formula & case & theory & remark & result \\
\hline
2×1-reconstructed Si(100) with both atoms of each dimer terminated by one H apiece & reaction PCl3 → PCl2* + Cl*, surface cell area 1.18 nm² & optB88-vdW//r2SCAN+rVV10 & not checked against measurements & reaction energy to the adsorbed products relative to the separated reactants (annealed surface) -1.06 eV \\
Zn and Nb co-doped wurtzite GaN (25% and 12.5% of cation sites, respectively) & zero external stress, random alloy modelled by one Ga$_{30}$Zn$_{12}$Nb$_6$N$_{48}$ SQS & r2SCAN+rVV10 & not checked against measurements & thickness coupling coefficient kt² 3.1 % \\